compound & case & functional & remark & ΔE_B(O 1s, initial state) with respect to the pristine-film O average [eV] & initial-state O 1s core-level binding energy shift relative to the same atom in the defect-free structure [eV] \\
\hline
low-density a-InGaZnO4 (ρ = 5.24 g/cm³) & O atom (bonded to 1 Ga and 2 Zn; 2.88 Å from the defect) at interstitial H (charge +1; as a hydroxyl; nearest metals Zn at 2.6 Å, In at 2.6 Å, In at 2.7 Å, Zn at 2.9 Å and Zn at 3.1 Å) & r2SCAN meta-GGA & not checked against measurements; a learned potential made the glass; without the cell's charged background, about 0.2 eV higher per unit of positive charge; with the core hole its sign may differ & -0.24 & 0.12 \\